ZnGe₂SnO₅ (space group P3m1, no. 156) was studied in rVV10 (remark: doubtful), where its cell length c equals 14.90 Å.
Ba₂TiTaO₆ (space group P4/mmm, no. 123) ((100)-plane biaxial strain: -2%) was studied in DFT (PBE), where its cell length c equals 7.996 Å, its density ρ equals 7.580 g/cm3, its mean nearest-neighbour distance equals 2.156 Å, its shortest Ba–X distance (X in the first shell) equals 2.750 Å, its maximum first-shell bond length around barium equals 2.944 Å and its out-of-plane strain normal to (100) equals 1.272 %.